DFT results

We ran r2SCAN on La5Si3 (space group P63/mcm) and found that its ρ × λ (worst axis) is 51.7 ×10⁻¹⁶ Ω m² and its charge-current spin polarization Pj is 15 %.
When Ge3Pd2Sc2 (space group Cmcm) is calculated with r2SCAN, the V/N is 17.6 Å³/atom.
We ran r2SCAN on the 119Sn Mössbauer spectrum of La8SSn5 (space group I-4) and found that its average Mössbauer isomer shift (IS) referenced to CaSnO3 or SnO2 is 1.92 mm/s.
We ran r2SCAN on Ga2MnTa6 (space group P-62m) and found that its PDOS(EF) of tantalum 5d orbitals per eV per atom of Ta is 0.59, its PDOS(EF) of manganese 3d orbitals per eV per atom of Mn is 0.62, its PDOS(EF) of gallium 4s orbitals per eV per atom of Ga is 0.006 and its PDOS(EF) of gallium 4p orbitals per eV per atom of Ga is 0.12.
When Zr10Ga6C (space group P-31m) is calculated with r2SCAN, the mean Bader charge on zirconium atoms is 1.24 e, the mean Bader charge on gallium atoms is -1.69 e and the mean Bader charge on carbon atoms is -2.22 e.
When MgSrZn (space group P4/nmm) is calculated with r2SCAN, the DOS(EF) is 0.62 per eV per atom.
We ran r2SCAN on Sc4MgRu (space group P4/mmm) and found that its DOS(EF) is 0.64 per eV per atom.
We ran HSE06 on C2H4F2O6Pb2S2 (space group C2/c) and found that its computed energy gap is 5.83 eV.
When As2BiCa2 (space group P4/mbm) is calculated with r²SCAN+rVV10, the Im ε_inter at ħω = 3 eV is 9.4 and the Im ε_inter at ħω = 5 eV is 8.6.
We ran r²SCAN+rVV10 on Cl9Cs3Pb2Sr (space group P-3m1) and found that its density-of-states mass of conduction electrons is 0.62 m0, its Nc at 300 K is 1.2e+19 cm⁻³, its energy of the next conduction band above the lowest one is 0.11 eV, its effective mass of a hole (m*h) is 0.67 m0, its density of states effective mass of holes is 0.62 m0 and its effective density of states at the valence band edge at 300 K is 1.2e+19 cm⁻³.
When Cu3TaTe2Se2 (space group Cmm2) is calculated with r²SCAN+rVV10, the EFG tensor eigenvalue Vzz for Se is -9.18 ×10²¹ V/m² and the electric field gradient asymmetry η at the selenium nucleus is 0.02.
When La3Pt4Zn7 (space group C2/m) is calculated with r2SCAN, the CIELAB lightness is 82, the CIELAB a* is 0.00, the b* (CIELAB color) is 11 and the CIE 1976 a,b chroma is 11.